DFT results

single cobalt adatom on Mo(110) whose surface layer is a quarter Zr by r2SCAN+rVV10 (remark: this method missed its lab check on metal adatoms; functionals disagree on its spin; the added element's arrangement is assumed) => adsorption energy from the free atom (negative if bound) -4.397 eV
isolated Pb adatom on the clean (010) surface of NiSi (space group Pnma, shortest axis b) by RPBE (remark: the same calculation in r2SCAN+rVV10 missed its lab check on metal adatoms; the thin slab distorts; the surface is metastable, as it has a lower form) => adsorption energy from the free atom (negative if bound) -3.307 eV
single S adatom on bare CoSi2(111), ending in a Si-Co-Si trilayer by r2SCAN+rVV10 (remark: not checked against measurements) => adsorption energy from the free atom (negative if bound) -4.457 eV
individual N atom on an uncovered RuAl(110) substrate by RPBE (remark: not checked against measurements) => adsorption energy from the free atom (negative if bound) -5.499 eV